{"compound": "Ga2O3", "space_group": "Cc", "method": "r2SCAN", "net spin moment [μ_B/atom]": 0.00}
{"compound": "Ba4Lu2O4(O2)3", "space_group": "P-1, no. 2", "method": "HSE06", "net spin moment [μ_B/atom]": 0.00}
{"compound": "Mn3CoP3", "space_group": "Pm, no. 6", "method": "r²SCAN+rVV10", "net spin moment [μ_B/atom]": 0.51}
{"compound": "Ca7LaNi4Co4N8", "space_group": "Pmm2, no. 25", "method": "r2SCAN", "net spin moment [μ_B/atom]": 0.13}
{"compound": "BaZnSi3", "space_group": "Pnma, no. 62", "method": "r²SCAN+rVV10", "net spin moment [μ_B/atom]": 0.00}
{"compound": "LiAl(SeO4)2", "space_group": "C2, no. 5", "method": "r2SCAN", "net spin moment [μ_B/atom]": 0.00}
{"compound": "YHfSnN3", "space_group": "Pnma, no. 62", "method": "r²SCAN+rVV10", "net spin moment [μ_B/atom]": 0.00}
{"compound": "Sc6Ir2B", "space_group": "P4/mmm, no. 123", "method": "r2SCAN", "net spin moment [μ_B/atom]": 0.00}
{"compound": "LaV2Cu2", "space_group": "P-3m1", "method": "r2SCAN", "remark": "the magnetic order is undecided", "net spin moment [μ_B/atom]": 0.00}
{"compound": "ZrMo2N4", "space_group": "Cmc21, no. 36", "method": "r2SCAN", "net spin moment [μ_B/atom]": 0.00}
{"compound": "FeScAlVN4", "space_group": "Cm, no. 8", "method": "r2SCAN", "net spin moment [μ_B/atom]": 0.00}
{"compound": "MnP-type NiGe", "method": "r2SCAN", "net spin moment [μ_B/atom]": 0.00}